{"compound": "hexagonal TaSnSe2", "space_group": "P63/mmc, No. 194", "method": "DFT (r2SCAN)", "ratio of the second-greatest to the greatest of the three principal plasma energies": 1, "share of sunlight that a flat surface absorbs [%]": 50, "transmittance of daylight through a film 10 nm thick [%]": 47, "plasmonic quality −ε1/ε2 at 633 nm": 0.09, "reflectance at 633 nm [%]": 49, "contrast of the reflectance between polarisations at 633 nm [points]": 18}
{"compound": "Na7Ca2Pd", "space_group": "Cmcm", "method": "DFT (r2SCAN)", "ratio of the second-greatest to the greatest of the three principal plasma energies": 0.87, "share of sunlight that a flat surface absorbs [%]": 14, "transmittance of daylight through a film 10 nm thick [%]": 74, "plasmonic quality −ε1/ε2 at 633 nm": 4.80, "reflectance at 633 nm [%]": 88, "contrast of the reflectance between polarisations at 633 nm [points]": 2}
{"compound": "hexagonal IrRh2", "space_group": "P63/mmc, No. 194", "method": "DFT (r2SCAN)", "ratio of the second-greatest to the greatest of the three principal plasma energies": 1, "share of sunlight that a flat surface absorbs [%]": 19, "transmittance of daylight through a film 10 nm thick [%]": 10, "plasmonic quality −ε1/ε2 at 633 nm": 0.95, "reflectance at 633 nm [%]": 80, "contrast of the reflectance between polarisations at 633 nm [points]": 5}
{"compound": "rhombohedral AuY8P3S4", "space_group": "R-3m, No. 166", "method": "DFT (r2SCAN)", "ratio of the second-greatest to the greatest of the three principal plasma energies": 0.88, "share of sunlight that a flat surface absorbs [%]": 56, "transmittance of daylight through a film 10 nm thick [%]": 60, "plasmonic quality −ε1/ε2 at 633 nm": 0.00, "reflectance at 633 nm [%]": 27, "contrast of the reflectance between polarisations at 633 nm [points]": 2}
{"compound": "hexagonal In12Cd12Na5", "space_group": "P-6m2, No. 187", "method": "DFT (r2SCAN)", "ratio of the second-greatest to the greatest of the three principal plasma energies": 1, "share of sunlight that a flat surface absorbs [%]": 24, "transmittance of daylight through a film 10 nm thick [%]": 20, "plasmonic quality −ε1/ε2 at 250 nm": 2.77, "reflectance at 250 nm [%]": 77, "contrast of the reflectance between polarisations at 250 nm [points]": 5}
{"compound": "cubic Re2WTi", "space_group": "Fm-3m, No. 225", "method": "DFT (r2SCAN)", "ratio of the second-greatest to the greatest of the three principal plasma energies": 1, "share of sunlight that a flat surface absorbs [%]": 39, "transmittance of daylight through a film 10 nm thick [%]": 19, "plasmonic quality −ε1/ε2 at 633 nm": 0.07, "reflectance at 633 nm [%]": 60, "contrast of the reflectance between polarisations at 633 nm [points]": 0}
{"compound": "rhombohedral CaNaSi4", "space_group": "R-3m, No. 166", "method": "DFT (r2SCAN)", "ratio of the second-greatest to the greatest of the three principal plasma energies": 1, "share of sunlight that a flat surface absorbs [%]": 64, "transmittance of daylight through a film 10 nm thick [%]": 48, "plasmonic quality −ε1/ε2 at 250 nm": 0.19, "reflectance at 250 nm [%]": 52, "contrast of the reflectance between polarisations at 250 nm [points]": 16}
{"compound": "tetragonal Ir2BaB2", "space_group": "I4/mmm, No. 139", "method": "DFT (r2SCAN)", "ratio of the second-greatest to the greatest of the three principal plasma energies": 1, "share of sunlight that a flat surface absorbs [%]": 61, "transmittance of daylight through a film 10 nm thick [%]": 40, "plasmonic quality −ε1/ε2 at 633 nm": 0.00, "reflectance at 633 nm [%]": 33, "contrast of the reflectance between polarisations at 633 nm [points]": 12}
{"compound": "tetragonal Pt5SiSb", "space_group": "P4/mmm, No. 123", "method": "DFT (r2SCAN)", "ratio of the second-greatest to the greatest of the three principal plasma energies": 0.76, "share of sunlight that a flat surface absorbs [%]": 41, "transmittance of daylight through a film 10 nm thick [%]": 15, "plasmonic quality −ε1/ε2 at 532 nm": 0.00, "reflectance at 532 nm [%]": 58, "contrast of the reflectance between polarisations at 532 nm [points]": 1}
{"compound": "trigonal YSiS", "space_group": "P31m, No. 157", "method": "DFT (r2SCAN)", "ratio of the second-greatest to the greatest of the three principal plasma energies": 1, "share of sunlight that a flat surface absorbs [%]": 67, "transmittance of daylight through a film 10 nm thick [%]": 61, "plasmonic quality −ε1/ε2 at 633 nm": 0.00, "reflectance at 633 nm [%]": 22, "contrast of the reflectance between polarisations at 633 nm [points]": 3}
{"compound": "tetragonal AlCuOTe", "space_group": "P4/nmm, No. 129", "method": "r2SCAN+rVV10", "ratio of the second-greatest to the greatest of the three principal plasma energies": 1, "share of sunlight that a flat surface absorbs [%]": 47, "transmittance of daylight through a film 10 nm thick [%]": 48, "plasmonic quality −ε1/ε2 at 1064 nm": 1.58, "reflectance at 1064 nm [%]": 73, "contrast of the reflectance between polarisations at 1064 nm [points]": 52}
{"compound": "ScAl5N5", "space_group": "P3m1", "method": "DFT (r2SCAN)", "ratio of the second-greatest to the greatest of the three principal plasma energies": 1, "share of sunlight that a flat surface absorbs [%]": 77, "transmittance of daylight through a film 200 nm thick [%]": 6, "plasmonic quality −ε1/ε2 at 555 nm": 0.00, "reflectance at 555 nm [%]": 17, "contrast of the reflectance between polarisations at 555 nm [points]": 8}
{"compound": "hexagonal Y5As3", "space_group": "P63/mcm, No. 193", "method": "DFT (r2SCAN)", "ratio of the second-greatest to the greatest of the three principal plasma energies": 0.65, "share of sunlight that a flat surface absorbs [%]": 56, "transmittance of daylight through a film 10 nm thick [%]": 43, "plasmonic quality −ε1/ε2 at 555 nm": 0.00, "reflectance at 555 nm [%]": 37, "contrast of the reflectance between polarisations at 555 nm [points]": 1}
{"compound": "trigonal ReVFeSr3O9", "space_group": "P3m1, No. 156", "method": "DFT (r2SCAN)", "ratio of the second-greatest to the greatest of the three principal plasma energies": 0.12, "share of sunlight that a flat surface absorbs [%]": 65, "transmittance of daylight through a film 200 nm thick [%]": 30, "plasmonic quality −ε1/ε2 at 555 nm": 0.00, "reflectance at 555 nm [%]": 7}
{"compound": "trigonal W2Nb3S10", "space_group": "P-3m1, No. 164", "method": "DFT (r2SCAN)", "ratio of the second-greatest to the greatest of the three principal plasma energies": 1, "share of sunlight that a flat surface absorbs [%]": 66, "transmittance of daylight through a film 10 nm thick [%]": 62, "plasmonic quality −ε1/ε2 at 633 nm": 0.00, "reflectance at 633 nm [%]": 25, "contrast of the reflectance between polarisations at 633 nm [points]": 3}
{"compound": "hexagonal AlSc4O3", "space_group": "P63/mmc, No. 194", "method": "DFT (r2SCAN)", "ratio of the second-greatest to the greatest of the three principal plasma energies": 1, "share of sunlight that a flat surface absorbs [%]": 33, "transmittance of daylight through a film 10 nm thick [%]": 44, "plasmonic quality −ε1/ε2 at 633 nm": 1.16, "reflectance at 633 nm [%]": 71, "contrast of the reflectance between polarisations at 633 nm [points]": 7}
{"compound": "hexagonal SnRhY", "space_group": "P-62m, No. 189", "method": "DFT (r2SCAN)", "ratio of the second-greatest to the greatest of the three principal plasma energies": 0.67, "share of sunlight that a flat surface absorbs [%]": 50, "transmittance of daylight through a film 200 nm thick [%]": 0.00, "plasmonic quality −ε1/ε2 at 555 nm": 0.00, "reflectance at 555 nm [%]": 48, "contrast of the reflectance between polarisations at 555 nm [points]": 2}
{"compound": "trigonal Mg2La8P3S6", "space_group": "P-3m1, No. 164", "method": "r2SCAN+rVV10", "ratio of the second-greatest to the greatest of the three principal plasma energies": 1, "share of sunlight that a flat surface absorbs [%]": 58, "transmittance of daylight through a film 200 nm thick [%]": 4, "plasmonic quality −ε1/ε2 at 555 nm": 0.00, "reflectance at 555 nm [%]": 18, "contrast of the reflectance between polarisations at 555 nm [points]": 4}
{"compound": "Ti2Ge3Si", "space_group": "Pmma", "method": "DFT (r2SCAN)", "ratio of the second-greatest to the greatest of the three principal plasma energies": 0.95, "share of sunlight that a flat surface absorbs [%]": 46, "transmittance of daylight through a film 10 nm thick [%]": 17, "plasmonic quality −ε1/ε2 at 555 nm": 0.00, "reflectance at 555 nm [%]": 52, "contrast of the reflectance between polarisations at 555 nm [points]": 12}
{"compound": "Ba3La2Ge2Se4", "space_group": "R3m", "method": "r2SCAN+rVV10", "ratio of the second-greatest to the greatest of the three principal plasma energies": 1, "share of sunlight that a flat surface absorbs [%]": 65, "transmittance of daylight through a film 200 nm thick [%]": 1, "plasmonic quality −ε1/ε2 at 555 nm": 0.00, "reflectance at 555 nm [%]": 20, "contrast of the reflectance between polarisations at 555 nm [points]": 2}
{"compound": "Li4MgZn12Ga12", "space_group": "I-43m", "method": "DFT (r2SCAN)", "ratio of the second-greatest to the greatest of the three principal plasma energies": 1, "share of sunlight that a flat surface absorbs [%]": 20, "transmittance of daylight through a film 10 nm thick [%]": 9, "plasmonic quality −ε1/ε2 at 250 nm": 3.32, "reflectance at 250 nm [%]": 84, "contrast of the reflectance between polarisations at 250 nm [points]": 0}
{"compound": "cubic SnPd2Li", "space_group": "Fm-3m, No. 225", "method": "DFT (r2SCAN)", "ratio of the second-greatest to the greatest of the three principal plasma energies": 1, "share of sunlight that a flat surface absorbs [%]": 26, "transmittance of daylight through a film 10 nm thick [%]": 59, "plasmonic quality −ε1/ε2 at 633 nm": 1.76, "reflectance at 633 nm [%]": 73, "contrast of the reflectance between polarisations at 633 nm [points]": 0}
{"compound": "rhombohedral Re3W6Ti", "space_group": "R-3m, No. 166", "method": "DFT (r2SCAN)", "ratio of the second-greatest to the greatest of the three principal plasma energies": 1, "share of sunlight that a flat surface absorbs [%]": 37, "transmittance of daylight through a film 10 nm thick [%]": 19, "plasmonic quality −ε1/ε2 at 633 nm": 0.00, "reflectance at 633 nm [%]": 51, "contrast of the reflectance between polarisations at 633 nm [points]": 1}
{"compound": "trigonal ErSiS", "space_group": "P3m1, No. 156", "method": "DFT (r2SCAN)", "ratio of the second-greatest to the greatest of the three principal plasma energies": 1, "share of sunlight that a flat surface absorbs [%]": 45, "transmittance of daylight through a film 10 nm thick [%]": 70, "plasmonic quality −ε1/ε2 at 633 nm": 0.91, "reflectance at 633 nm [%]": 51, "contrast of the reflectance between polarisations at 633 nm [points]": 23}